DFT results

Compound	Space group	Functional	Result	measured
Sr3PbSe4	I4/mmm, tetragonal	r2SCAN+rVV10	ρ_calc 5.43 g/cc; formation energy with respect to competing phases 2 meV atom⁻¹; cohesive energy (E_coh) 4.43 eV per atom	-
ZrBeSi	P-6m2, hexagonal	r²SCAN	ρ_calc 4.88 g/cc; DOS at E_F 0.10 per eV per atom	ZrBeSi (filled NiAs type, P63/mmc): density = 4.95 g/cm³ (X-ray diffraction)
Ba3Pb2Se2	R-3m	r2SCAN+rVV10	ρ_calc 6.39 g/cc; formation energy with respect to competing phases 16 meV atom⁻¹; cohesive energy (E_coh) 4.24 eV per atom; DOS at E_F 0.01 per eV per atom	-
Th2MgSi2	P4/mbm, tetragonal	GGA-PBEsol	ρ_calc 7.93 g/cc; DOS at E_F 0.70 per eV per atom	-
Sc2TeO6	P-31m, trigonal	r²SCAN	ρ_calc 5.12 g/cc; formation energy with respect to competing phases 139 meV atom⁻¹; cohesive energy (E_coh) 5.60 eV per atom	-
GeIrSe	P21/c, monoclinic	r2SCAN+rVV10	ρ_calc 10.61 g/cc; formation energy with respect to competing phases -48 meV atom⁻¹; cohesive energy (E_coh) 5.29 eV per atom	-
Pb2SnBrF5	P4mm, tetragonal	r2SCAN+rVV10	ρ_calc 7.40 g/cc; formation energy with respect to competing phases -1 meV atom⁻¹; cohesive energy (E_coh) 4.05 eV per atom	-
ice VIII (H2O)	I41/amd, tetragonal	rev-vdW-DF2	ρ_calc 1.58 g/cc; formation energy with respect to competing phases 24 meV atom⁻¹	density = 1.49 g/cm³ (ice VIII, 110 K, data reduced to 1 atm)
Mo2CoB2	P4/mbm	r²SCAN	ρ_calc 8.78 g/cc; formation energy with respect to competing phases 78 meV atom⁻¹; cohesive energy (E_coh) 6.06 eV per atom; DOS at E_F 0.52 per eV per atom	-
CsKLa2O4	Pm	r²SCAN	ρ_calc 5.27 g/cc; formation energy with respect to competing phases 49 meV atom⁻¹; cohesive energy (E_coh) 5.38 eV per atom	-
BiTaMo2S6	C2/m, monoclinic	optB86b-vdW	ρ_calc 6.39 g/cc; formation energy with respect to competing phases 0 meV atom⁻¹; DOS at E_F 0.04 per eV per atom	-
CsRaSb	Pnma	r2SCAN+rVV10	ρ_calc 5.38 g/cc; cohesive energy (E_coh) 2.69 eV per atom	-